DFT results

* InGa2AlAs4 [Pmm2]: GGA-PBEsol (remark: without LO-TO splitting) ω_max(Γ) 364 cm-1
* SiAsS [P-1]: vdW-DF3-opt1 (remark: without LO-TO splitting) ω_max(Γ) 522 cm-1
* Hg2Br3I [Cm], under 1 GPa: DFT-LDA (remark: doubtful: it relaxed to a cell whose proportions differ from the given one's by over 8%; without LO-TO splitting) ω_max(Γ) 151 cm-1
* PdIn [P6/mmm]: GGA-PBEsol (remark: without LO-TO splitting) ω_max(Γ) 232 cm-1